Crystal	Space group	System	Method	Remark	Result
InAl8(001) slab	#139	8.0 Å thick film	DFT-LDA	-	E_vac − EF 4.39 eV
Ti5MoZn4(110) slab	#123	4.5 Å thick film	r2SCAN meta-GGA	-	calculated E_gap 0.00 eV
CaHfIr	P4/nmm	-	GGA-PBEsol	-	electronic density of states near the Fermi level (within about 0.2 eV) 1.044 states/eV per atom; Hill shear modulus 19.58 GPa; E_Hill 54.05 GPa; C11 121.9 GPa; C12 72.26 GPa; C13 57.59 GPa
Hf4AlGe7	#5	silicon incorporated on the aluminum sublattice (Si_{Al}), 1-in-4 replacement	r²SCAN+SOC	doubtful: it includes the strain energy of another functional's geometry	ΔE_sub 0.23 eV
ordered Rb0.5K0.5GeH3	#6	-	HSE06 hybrid DFT	-	E_form -0.14 eV/atom
ordered Ta0.375Nb0.625P	#38	tungsten incorporated on the niobium sublattice (W_{Nb}) (site 3 of 4), 1-in-10 replacement	GGA-PBEsol	-	ΔE_sub 1.04 eV
Hf6PtSe2	#189	-	HSE06 hybrid DFT	-	electronic density of states near the Fermi level (within about 0.2 eV) 0.368 states/eV per atom
ordered Cu2ZnGeS2Te1.5Se0.5	#1	-	HSE06 hybrid DFT	-	average nearest-neighbor distance around Se (CN = 4) 2.476 Å
Ti3CoS6	R-3	neutral Ti vacancy (site 1 of 2), 30-atom cell	GGA-PBEsol	-	electronic density of states near the Fermi level (within about 0.4 eV) 0.464 states/eV per atom; maximum local spin moment 0.159 Bohr magnetons
YPd2ZnGa2(11-20) slab	#164	8.5 Å thick film	HISS	doubtful: it includes the strain energy of another functional's geometry	surface energy γ 1.33 J/m^2
In4GeS3	#139	neutral indium monovacancy (V_{In}) (next to 1 Ge and 5 S), simulation box of 32 atoms	r²SCAN+SOC	-	electronic density of states near the Fermi level (within about 0.4 eV) 0.201 states/eV per atom
V4GaC3	P63/mmc	-	SevenNet-l3i5 (machine-learned potential)	-	Hill shear modulus 80.90 GPa; E_Hill 217.5 GPa; C11 349.9 GPa; C12 170.6 GPa; C13 185.1 GPa; C33 314.2 GPa